Crystal	Space group	Method	Theoretical minimum direct band gap [eV]
BaAlBO₄	Cm	HSE06 hybrid DFT	6.16
tolovkite (IrSbS)	P2₁3	HSE06 hybrid DFT	2.32